DFT results

the elementary step CH3CH2OH(ad) → CH2CH2OH(ad) + H(ad) on acac-modified Mo(110) (ligand density 2.3 nm⁻²) (1.75 nm² cell, acac: acetylacetonate) was studied in r2SCAN+rVV10//rev-vdW-DF2 (remark: the same calculation in rev-vdW-DF2 missed its lab check on clean surfaces' barriers; the layer has a lower arrangement that the search missed), where its forward barrier E_a,fwd, referenced to the adsorbed reactant equals 0.90 eV and its E_TS − E(separately adsorbed products) equals 1.21 eV.
Within RPBE//rev-vdW-DF2, the reaction Si3H8* → SiH3SiH2* + SiH3* on Si-terminated tetragonal WSi2(112) precovered with 14.5 Si per nm² (1.24 nm² cell) (remark: the surface itself rearranges; the layer rearranges into a lower form than its reference; an adsorbed state may be short-lived; the search may have missed a lower arrangement of the layer; the reactant is unbound in this method, so this means little) is found to have a forward barrier E_a,fwd, referenced to the adsorbed reactant of 1.28 eV.
Within optB88-vdW//rev-vdW-DF2, NH3(ads) → NH2(ads) + H(ads) on NbSi2(10-12) (Si termination, N precoverage 5.9 nm⁻²) (1.53 nm² cell) (remark: the same calculation in rev-vdW-DF2 missed its lab check on clean surfaces' barriers; the surface itself rearranges; the layer rearranges into a lower form than its reference; an adsorbed state may be short-lived; the layer has a lower arrangement that the search missed; counts from the reactant's rearranged layer; the top may be too high, as its layer is in a higher form than the reactant's) is found to have a forward barrier E_a,fwd, referenced to the adsorbed reactant of 1.17 eV.
Within r2SCAN+rVV10//rev-vdW-DF2, the reaction Ir(EtCp)(chd)* → Ir(EtCp)* + chd* on Ir(111) precovered with 3.7 NH per nm² (1.61 nm² cell, chd: 1,3-cyclohexadiene) (remark: the same calculation in rev-vdW-DF2 missed its lab check on clean surfaces' barriers; the layer has a lower arrangement that the search missed; the search may have missed a lower arrangement of the layer; DFT didn't follow the whole path) is found to have a forward barrier E_a,fwd, referenced to the adsorbed reactant of 1.66 eV and an energy of the activated complex relative to the reactant in the gas phase of 0.50 eV.
Within optB88-vdW//rev-vdW-DF2, adsorbed CHC → adsorbed C2 + adsorbed H on θ-CuAl2(101) with Al/Cu termination (remark: the same calculation in rev-vdW-DF2 missed its lab check; the surface itself rearranges) is found to have a forward barrier E_a,fwd, referenced to the adsorbed reactant of 1.35 eV.
the reaction Ru(C2H5)Cp(CO)2* → Ru(C2H5)(CO)2* + (Cp)* on Ru(0001) precovered with 5.0 O per nm² (1.59 nm² cell) was studied in optB88-vdW//rev-vdW-DF2 (remark: the same calculation in rev-vdW-DF2 missed its lab check on clean surfaces' barriers; the barrier may be too high, as the path starts above the reactants' lowest state; DFT didn't follow the whole path), where its forward barrier E_a,fwd, referenced to the adsorbed reactant equals 1.14 eV and its energy of the activated complex relative to the reactant in the gas phase equals -1.02 eV.
Within RPBE//rev-vdW-DF2, the reaction SiHBr3* → SiBr3* + H* on Si-terminated ZrSi2(021) (axes c < a < b) (remark: the reactant is unbound in this method, so this means little) is found to have a forward barrier E_a,fwd, referenced to the adsorbed reactant of 0.22 eV.
Within rev-vdW-DF2, the elementary step cyclo[CH2CH2CH2CH2CH2CH2]* → cyclo[CH2CH2CH2CH2CH2CH]* + H* on the Rh(100) surface (remark: this method missed its lab check) is found to have a forward barrier E_a,fwd, referenced to the adsorbed reactant of 0.45 eV and an energy of the activated complex relative to the reactant in the gas phase of -0.29 eV.
Within r2SCAN+rVV10//rev-vdW-DF2, the surface reaction CH3CO_ads → CH2CO_ads + H_ads on single-crystal Pt(111) (remark: the same calculation in rev-vdW-DF2 missed its lab check) is found to have a forward barrier E_a,fwd, referenced to the adsorbed reactant of 1.01 eV.
Within optB88-vdW//rev-vdW-DF2, the dissociation of adsorbed NH2 into adsorbed NH and H on the Si/Ti-terminated Ti5Si3(0001) surface (remark: the same calculation in rev-vdW-DF2 missed its lab check; the program warned about an electronic state) is found to have a forward barrier E_a,fwd, referenced to the adsorbed reactant of 0.48 eV.
the reaction NiCp(NO)* → Ni(NO)* + (Cp)* on Ni/Si-terminated NiSi(111) precovered with 2.6 H per nm² (1.16 nm² cell) was studied in optB88-vdW//rev-vdW-DF2 (remark: the same calculation in rev-vdW-DF2 missed its lab check on clean surfaces' barriers; DFT didn't follow the whole path), where its forward barrier E_a,fwd, referenced to the adsorbed reactant equals 0.96 eV, its energy of the activated complex relative to the reactant in the gas phase equals -1.41 eV and its transition-state destabilization relative to the clean surface, both energies referenced to the gas (positive = less stable) equals 0.27 eV.
the reaction AlH3(N(CH3)3)* → AlH2(N(CH3)3)* + H* on Al-terminated Al3Ti(110) precovered with 6.4 I per nm² (1.4 nm² cell) was studied in r2SCAN+rVV10//rev-vdW-DF2 (remark: the same calculation in rev-vdW-DF2 missed its lab check on clean surfaces' barriers; an adsorbed state may be short-lived; the layer has a lower arrangement that the search missed), where its forward barrier E_a,fwd, referenced to the adsorbed reactant equals 0.21 eV.
Within r2SCAN+rVV10//rev-vdW-DF2, the reaction Ta((CH3)3CN)(HN(CH3)2)(NH)* → Ta((CH3)3CN)(NH)* + HN(CH3)2* on N-terminated ε-TaN(10-11) (remark: the same calculation in rev-vdW-DF2 missed its lab check; the saddle is mainly another motion than the bond's breaking) is found to have a forward barrier E_a,fwd, referenced to the adsorbed reactant of 1.51 eV.
Within rev-vdW-DF2, the reaction cyclo[C(CH2CH3)CH2CH2CHCH]* → EtCpH* + H* on Al-terminated Ni2Al3(10-11) (EtCpH: 1-ethylcyclopentadiene) (remark: this method missed its lab check) is found to have a forward barrier E_a,fwd, referenced to the adsorbed reactant of 1.10 eV.
the reaction SiBr3CH3* → SiBr3* + CH3* on Mo/Si-terminated tetragonal MoSi2(110) was studied in RPBE//rev-vdW-DF2, where its forward barrier E_a,fwd, referenced to the adsorbed reactant equals 1.69 eV and its energy of the activated complex relative to the reactant in the gas phase equals 0.96 eV.
Within r2SCAN+rVV10//rev-vdW-DF2, the dissociation step *CNH → *NH + *C on the Al-terminated (100) facet of NiAl (remark: the same calculation in rev-vdW-DF2 missed its lab check) is found to have a forward barrier E_a,fwd, referenced to the adsorbed reactant of 1.15 eV.
the reaction TiF4* → TiF3* + F* on Al-terminated γ-TiAl(110) precovered with 8.8 CH3 per nm² (1.37 nm² cell) was studied in RPBE//rev-vdW-DF2 (remark: the surface itself rearranges; the layer rearranges into a higher form than its reference, and a lower one may exist; the layer has a lower arrangement that the search missed; the barrier may be too high, as the path starts above the reactants' lowest state; the search may have missed a lower arrangement of the layer; may include a further rebuilding of the surface; the layer is metastable; the reactant is unbound in this method, so this means little), where its forward barrier E_a,fwd, referenced to the adsorbed reactant equals 1.54 eV.
Within RPBE//rev-vdW-DF2, surface Al(CH3)3 splitting into Al(CH3)2 and CH3, all adsorbed, on Al/Sc-terminated Al3Sc(111) precovered with 8.6 CH3 per nm² (1.16 nm² cell) (remark: the barrier may be too high, as the path starts above the reactants' lowest state; the reactant is unbound in this method, so this means little) is found to have a forward barrier E_a,fwd, referenced to the adsorbed reactant of 2.85 eV.
decomposition of Al(CH3)2Cl2* to Al(CH3)Cl2* + CH3* on D0₂₃-structured (I4/mmm) ZrAl3(110) with Al termination was studied in rev-vdW-DF2 (remark: this method missed its lab check; the saddle is mainly another motion than the bond's breaking; further bonds break past the saddle), where its forward barrier E_a,fwd, referenced to the adsorbed reactant equals 0.47 eV.
the reaction Hf(N(CH3)2)2Cp(NH)* → Hf(N(CH3)2)2CpN* + H* on Hf/N-terminated HfN(100) was studied in optB88-vdW//rev-vdW-DF2 (remark: the same calculation in rev-vdW-DF2 missed its lab check), where its forward barrier E_a,fwd, referenced to the adsorbed reactant equals 2.19 eV.
the HfSi(210) surface reaction Hf(CH3)2* → Hf(CH2)(CH3)* + H* (Si-terminated slab, cell edges b < c < a) was studied in r2SCAN+rVV10//rev-vdW-DF2 (remark: the same calculation in rev-vdW-DF2 missed its lab check), where its forward barrier E_a,fwd, referenced to the adsorbed reactant equals 1.08 eV.
Within r2SCAN+rVV10//rev-vdW-DF2, the dissociation of adsorbed CH3I into adsorbed CH3 and I on the Co/Si-terminated CoSi2(110) surface (remark: the same calculation in rev-vdW-DF2 missed its lab check) is found to have a forward barrier E_a,fwd, referenced to the adsorbed reactant of 0.81 eV and an energy of the activated complex relative to the reactant in the gas phase of -0.08 eV.
Within r2SCAN+rVV10//rev-vdW-DF2, SiH3N(CH3)2* dissociating to SiH2N(CH3)2* + H* on Co/Si-terminated CoSi(100) at 0.6 iPr-dad/nm² (1.56 nm² cell, iPr-dad: 1,4-diisopropyl-1,4-diazabutadiene) (remark: the same calculation in rev-vdW-DF2 missed its lab check on clean surfaces' barriers; it may split as it lands; the slab's lower magnetic state isn't used) is found to have a forward barrier E_a,fwd, referenced to the adsorbed reactant of 0.25 eV.
Within r2SCAN+rVV10//rev-vdW-DF2, SiH2Cl2(ads) → SiHCl2(ads) + H(ads) on Mo3Si(110) (Si termination, I precoverage 5.9 nm⁻²) (1.35 nm² cell) (remark: the same calculation in rev-vdW-DF2 missed its lab check on clean surfaces' barriers; an adsorbed state may be short-lived) is found to have a forward barrier E_a,fwd, referenced to the adsorbed reactant of 1.16 eV and an E_TS − E(separately adsorbed products) of 0.12 eV.
the reaction Cu(CH3N(CH3)CH2C(CH3)O)(dmap)* → Cu(dmap)* + CH3N(CH3)CH2C(CH3)O* on Al/Cu-terminated η2-CuAl(001) (axes b < c < a) (dmap: 1-dimethylamino-2-propoxide) was studied in r2SCAN+rVV10//rev-vdW-DF2 (remark: the same calculation in rev-vdW-DF2 missed its lab check; the saddle has no imaginary mode on a rigid slab), where its forward barrier E_a,fwd, referenced to the adsorbed reactant equals 0.88 eV.
SiCl3F* dissociation to SiCl3* and F* on C54-phase TiSi2(131) with mixed Si/Ti termination (indexed with a < b < c) was studied in RPBE//rev-vdW-DF2 (remark: the path may rise further; only an estimate, as no saddle converged; further bonds break past the saddle; the reactant is unbound in this method, so this means little), where its forward barrier E_a,fwd, referenced to the adsorbed reactant equals 0.05 eV.
TaBr* dissociation to Ta* + Br* on Si-terminated TaSi2(10-12) at a preadsorbed Cl density of 3.9 nm⁻² (1.53 nm² cell) was studied in r2SCAN+rVV10//rev-vdW-DF2 (remark: the same calculation in rev-vdW-DF2 missed its lab check on clean surfaces' barriers; the layer rearranges into a higher form than its reference, and a lower one may exist; only an estimate, as no saddle converged), where its forward barrier E_a,fwd, referenced to the adsorbed reactant equals 2.14 eV.